alpha-alumina (space group R-3c), ruthenium at an interstitial site, charge +1, spin 1/2, about Ci symmetry, nucleus: Al with 6 O at 1.82 to 1.99 Å, 3.73 Å from the atom with the most spin, mean of 2 alike by r2SCAN on HSE06 geometries (remark: the isotropic part lacks core polarization) → isotropic ²⁷Al hyperfine coupling a 10.9 MHz, axial ²⁷Al hyperfine coupling b (A∥ = a + 2b) 1.09 MHz